DFT results

* hexagonal Ag2O, (11-20)-oriented surface, 4.6 Å thick film: PBEsol surface energy 1.07 J/m²
* MoIr (space group R-3m), (10-10) surface, 4.7 Å film: r2SCAN+rVV10 (remark: doubtful: it includes the strain energy of another functional's geometry) surface energy 3.10 J/m²
* B2 CoFe (space group Pm-3m), (110)-oriented surface, 7.9 Å thick film: PBEsol surface energy 2.67 J/m²
* NbVC (space group P3m1), (11-20)-oriented surface, 7.5 Å thick film: PBEsol surface energy 3.34 J/m²
* α-cristobalite-like CO2, (100)-oriented surface, 4.1 Å thick film: LDA (remark: doubtful: it includes the strain energy of another functional's geometry) surface energy -0.11 J/m²
* HfZrSiGe (space group Pmn2_1), (100)-oriented surface, 3.8 Å thick film: PBEsol surface energy 1.94 J/m²
* Y2AlSi2 (space group Immm), (100)-oriented surface, 10.2 Å thick film: PBE surface energy 1.40 J/m²
* δ1-MoN, (11-20)-oriented surface, 7.2 Å thick film: PBEsol (remark: doubtful: it includes the strain energy of another functional's geometry) surface energy 2.42 J/m²
* TaNbO5 (space group Pmn2_1), (100)-oriented surface, 3.9 Å thick film: SevenNet-l3i5 (machine-learned potential) surface energy 0.55 J/m²
* RbSn3 (space group P63/mmc), (0001) surface, 5.4 Å film: vdW-DF-cx (remark: doubtful: it includes the strain energy of another functional's geometry) surface energy 0.33 J/m²
* Co3Cu (space group Pm-3m), (111)-oriented surface, 4.1 Å thick film: PBE surface energy 1.78 J/m²
* wurtzite MgTe, (10-10)-oriented surface, 12.0 Å thick film: r2SCAN (remark: doubtful: it includes the strain energy of another functional's geometry) surface energy 0.35 J/m²
* GaAlNAs (space group P3m1), (11-20)-oriented surface, 3.6 Å thick film: PBE surface energy 0.07 J/m²
* beta-SbO2 (space group C2/c), (100)-oriented surface, 8.7 Å thick film: r2SCAN surface energy 1.31 J/m²
* TaSi2 (space group I4/mmm), (001)-oriented surface, 8.2 Å thick film: RPBE surface energy 1.76 J/m²
* HfSiC2 (space group R3m), (11-20)-oriented surface, 8.2 Å thick film: PBEsol surface energy 1.65 J/m²